{"formula": "Na4SnO4", "sg": "P-1", "xc": "GGA-PBE", "formation energy [eV atom⁻¹]": -1.50}
{"formula": "sodium hexafluoroscandate", "sg": "R3", "xc": "r²SCAN", "formation energy [eV atom⁻¹]": -3.52}
{"formula": "BaAl2SiS6", "sg": "P1", "xc": "r2SCAN+rVV10", "formation energy [eV atom⁻¹]": -1.46}
{"formula": "Ni9P8", "sg": "Fm-3m", "xc": "GGA-PBE", "formation energy [eV atom⁻¹]": -0.40}
{"formula": "Ti2TaRu4Si", "sg": "P4/mmm", "xc": "r²SCAN", "formation energy [eV atom⁻¹]": -0.76}
{"formula": "RhTeF", "sg": "P6_3/mmc", "xc": "r2SCAN+rVV10", "formation energy [eV atom⁻¹]": -0.93}
{"formula": "K2BaSnI6", "sg": "R3", "xc": "r²SCAN", "formation energy [eV atom⁻¹]": -1.44}
{"formula": "TcN4Cl2", "sg": "I4/mmm", "xc": "r2SCAN+rVV10", "formation energy [eV atom⁻¹]": -0.42}